| compound | symmetry | case | method | result | measured |
|---|---|---|---|---|---|
| half-Heusler MnCoTe | - | - | r²SCAN | a-axis length 5.845 Å; mass density 8.030 g/cm³; mean nearest-neighbour distance 2.531 Å; shortest bond length from Mn to its first coordination sphere 2.531 Å; largest Mn–ligand distance in the first coordination shell 2.531 Å | - |
| NaYIn2Br6 | R3, rhombohedral | +3.6% shear strain between [0001] and [11-20] | r²SCAN | min. optical phonon freq. at Γ (imag. as negative) 25.70 cm-1; direction-averaged optical dielectric constant 3.709; orientationally averaged refractive index in the long-wavelength limit 1.926 | - |
| CaNi2Al | R-3m, rhombohedral | - | r²SCAN | mean atomic volume 18.1 Å3/atom | - |
| hcp Zn | P63/mmc, hexagonal | started as hcp | GGA-PBEsol | D(E) averaged from about 0.2 eV below to about 0.2 eV above E_F 0.180 states/eV per atom; avg. Fermi velocity v_F 14.66 10⁵ m/s; directionally averaged bare plasma frequency 9.225 eV; ω_p (basal plane) 8.535 eV; free-carrier plasma energy in the c direction 10.47 eV; directionally averaged resistivity–mean free path product 9.196 10⁻¹⁶ Ω m² | plasma energy 10 eV |